First-principles data

compound, symmetry, case, method, remark, result
"SiO2(101) (α-cristobalite, single SiOH: 4.9 nm⁻²)", -, "Zr atom (in C6H20HfN3O3Zr; bonded to 3 O, and to 2 O of the surface) of the adsorbed product of the step Zr-O-H* + Hf(NMe2)4 → Zr-O-Hf(NMe2)3* + HNMe2 (earlier: ZrCl4 binds at O-H and loses Cl as HCl, then H2O replaces the grafted group's Cl with OH, releasing HCl (three times)), θ = 0.61 nm⁻²", r2SCAN on r2SCAN+rVV10 geometries, the product may have lower forms, ground-state QTAIM charge of Zr 2.62 e
gaseous ZrCl4(OMe2), -, -, PBE0-D3(BJ), -, "shortest Zr–Cl bond distance between the central atom and a ligand 2.334 Å; maximum Zr-Cl distance between the central atom and its ligands 2.360 Å; d(Zr-O), centre to ligand 2.377 Å; IAO charge on the central Zr 1.29 e; Bader charge of the central Zr atom 2.43 e"
amorphous HfO2 with 6.7 OH per nm², -, "reaction Hf(NMe2)4 → HfC8H24N4(H)* (in which the surface's O-H bond parts, with what it took from the surface in brackets; Hf(NMe2)4 = tetrakis(dimethylamido)hafnium) at a full inhibitor layer of 3-hexyne (bound by hexyne + H* → C6H11*; 2.5 per nm²), 1.19 nm² cell", rev-vdW-DF2//r2SCAN+rVV10, not checked against measurements; one patch of a glass that a learned potential made, "TS energy relative to separated reactants 0.48 eV; energy barrier with respect to the adsorbed state 1.15 eV; inhibitor-induced shift in transition-state energy (inhibited minus uninhibited surface, each at its best site) 2.35 eV"
InGaZnO4 (IGZO), No. 10, "indium vacancy neighboring a tungsten dopant on an indium site, Ga and Zn ordered in rows, charge +2, spin 1, on the In site with 6 O at a mean 2.19 Å and the In site with 6 O at a mean 2.19 Å, about C2 symmetry, nucleus: In with 6 O at 2.13 to 2.21 Å, 2.19 Å from the atom with the most spin", HSE06 hybrid DFT, the isotropic part lacks core polarization, smallest-magnitude principal value of the ¹¹⁵In hyperfine tensor -101 MHz; ¹¹⁵In A-tensor principal component (middle in magnitude) -104 MHz; A(¹¹⁵In) principal value (largest in magnitude) -105 MHz
the aqueous cleavage of the Si-F bond of Si(OSiH3)2(OH)-F (a cluster model of fluorinated SiO2) by water (helped by HF), -, "3 further explicit waters, etchant at 1 mol/L, an alternative to the lowest path found, associative path", r2SCAN-D4/SMD//B3LYP-D4, this method missed its lab check, Δ‡G at 25 °C (greatest increase from the reactants or any preceding local minimum) 75.6 kJ mol⁻¹
tetragonal (P42/nmc) HfO2 with Al on 3.12% of the cation sites and F on 1.56% of the anion sites, -, "stress-free, one quasi-random Hf31AlO63F cell", r2SCAN+rVV10, "not checked against measurements; the tetragonal cell is distorted, and is tetragonal only on average; the atoms moved further after the cell was relaxed, which leaves some stress", calculated bandgap (counting any defect levels) 5.06 eV
"freestanding Hf0.5Zr0.5O2 membrane with (001) faces and 8 cation layers, derived from the polar oIII polymorph (Pca2_1)", -, "polar axis along c, alternating Hf and Zr planes, 2 H2O adsorbed on each surface and 1 H⁺ transferred from the positive to the negative surface per 26 Å² cell", HSE06 on r2SCAN+rVV10 geometries, not checked against measurements; sensitive to the arrangement of H; the k-mesh can miss a band edge, E_vac − E_CBM(bulk) at the positive polar face 1.18 eV; electron affinity from the bulk CBM at the negative polar surface 0.30 eV
bare (100) face of TiN, -, "reaction Mo(PhEt)2 → C16H19Mo* + H* (by C-H scission, with the H going to the surface's N; Mo(PhEt)2 = bis(ethylbenzene)molybdenum), A = 1.16 nm² per cell", rev-vdW-DF2//r2SCAN+rVV10, r2SCAN+rVV10 missed its lab check on barriers; crowded by its periodic images, energy barrier with respect to the adsorbed state 1.17 eV
clean Ru(0001) surface, -, "tricarbonyl(trimethylenemethane)ruthenium adsorbed on a full inhibitor layer of pivalic acid (bound by tBuCOOH → C5H9O2* + ½ H2; 3.8 per nm²), A = 1.57 nm², P = 10 Pa", transition-state theory on rev-vdW-DF2//r2SCAN+rVV10, not checked against measurements; with estimated vibrations, "log10(equilibrium coverage) of the molecularly adsorbed species at 250 °C, as a fraction of sites and with reactions neglected -9.7"
bcc W(100) after random deposition of 3.7 Cl atoms/nm² and subsequent annealing, -, "mean over 2 configurations, 161 Å² surface unit cell", r2SCAN meta-GGA, the bare face reconstructs in this cell, "d_W-Cl (mean, added atom–substrate bonds) 2.52 Å"
3C-SiC (space group F-43m) with 1.56% of the Si atoms replaced by Te (7.6×10²⁰ cm⁻³), -, "periodic neutral impurities, r2SCAN lattice of the undoped host, spin-orbit coupling neglected", HSE06 on r2SCAN geometries, not checked against measurements, number of conduction electrons per impurity atom 2; calculated bandgap of the undoped material 2.223 eV
"EtOH adsorbed on Si0.5Ge0.5(100)-(2×1), with one Cl on each dimer atom", -, "molecular adsorption, coverage 0.82 nm⁻²", ωB97M-V//r2SCAN+rVV10, not checked against measurements; one random arrangement of the alloy, adsorption energy E_ads (negative = exothermic) -0.44 eV